When monoclinic Hf-Au-Cu-Al compound Hf4AuCuAl6 (C2/m) is calculated with GGA-PBEsol, the E_f is -0.51 eV per atom.